Calculated properties

## AlCdLaS₄ [I4̄]
HSEsol results
net magnetic moment: 0.0 μB per atom

## tetragonal perovskite VPbO₃
r2SCAN+U+rVV10 results
net magnetic moment: 0.0 μB per atom

## Na3MoO3F3 [R3]
DFT (PBE) results
net magnetic moment: 0.0 μB per atom

## Mn₅B₃ [I4/mcm]
DFT (PBE) results
net magnetic moment: 0.9 μB per atom